DFT results

KLi2P (space group Pmmn) | r²SCAN | theoretical density 1.61 g/cc | energy relative to competing phases -15 meV per atom | atomization energy per atom 2.51 eV atom⁻¹
Na3AsSe4 (space group I-43m) | r²SCAN+rVV10 | theoretical density 3.92 g/cc | energy relative to competing phases -12 meV per atom | atomization energy per atom 3.00 eV atom⁻¹
ScAcO3 (space group R-3c) | r²SCAN | theoretical density 7.67 g/cc | energy relative to competing phases 7 meV per atom | atomization energy per atom 7.03 eV atom⁻¹
BaIn2Te4 (space group Cccm) | r²SCAN | theoretical density 5.33 g/cc | energy relative to competing phases -56 meV per atom | atomization energy per atom 3.26 eV atom⁻¹
Li2MgIrSi (space group R3m) | r²SCAN | theoretical density 6.05 g/cc | energy relative to competing phases 11 meV per atom | atomization energy per atom 3.82 eV atom⁻¹ | electronic DOS g(E_F) 0.15 per eV per atom
disodium peroxide (Na2O2) (space group Immm) | r²SCAN+rVV10 | theoretical density 2.54 g/cc | energy relative to competing phases 14 meV per atom | atomization energy per atom 3.21 eV atom⁻¹ [lab value: Na2O2 (P-62m): density = 2.61 g/cm³]
BaSb2O4 (space group P21/m) | r²SCAN | theoretical density 4.94 g/cc | energy relative to competing phases -5 meV per atom | atomization energy per atom 4.63 eV atom⁻¹
BaIr2P2 (space group P3121) | r²SCAN | theoretical density 9.90 g/cc | energy relative to competing phases 25 meV per atom | atomization energy per atom 5.60 eV atom⁻¹
TlC2O2 (space group Fmm2) | r²SCAN+rVV10 | theoretical density 5.25 g/cc | atomization energy per atom 5.31 eV atom⁻¹
KNa2CuO2 (space group I4mm) | r²SCAN | theoretical density 2.98 g/cc | energy relative to competing phases 7 meV per atom | atomization energy per atom 3.33 eV atom⁻¹
KNa3Cl4 (space group Pm-3m) | r²SCAN | theoretical density 2.08 g/cc | energy relative to competing phases 47 meV per atom
tin(II) oxide (SnO) (space group P213) | optB86b-vdW | theoretical density 6.22 g/cc | energy relative to competing phases 92 meV per atom [lab value: SnO (P4/nmm): density = 6.4465 g/cm³ (273 K, specific gravity, calcined at 300 C)]